Simulation summary

## NaRh3B [P6/mmm]
PET-OMAD-S (machine-learned potential) results
elastic constant C11: 250.3 GPa
elastic constant C12: 108.8 GPa
elastic constant C13: 96.12 GPa
elastic constant C33: 339.4 GPa
elastic constant C44: -24.47 GPa

## Ta₂Au₂In [I4/mmm]
PET-OMAD-S (machine-learned potential) results
elastic constant C11: 167.3 GPa
elastic constant C12: 172.6 GPa
elastic constant C13: 107.1 GPa
elastic constant C33: 178.1 GPa
elastic constant C44: 32.90 GPa

## VNi [Pm3̄m]
GGA-PBEsol results
remark: doubtful: the cell is unstable against strain in DFT
elastic constant C11: 153.4 GPa
elastic constant C12: 227.8 GPa
elastic constant C44: 80.13 GPa

## NaKH₂ [R3m]
GGA-PBEsol results
remark: doubtful: the cell is unstable against strain in DFT
elastic constant C11: 32.46 GPa
elastic constant C12: 12.61 GPa
elastic constant C13: 1.71 GPa
elastic constant C33: 61.05 GPa
elastic constant C44: -7.62 GPa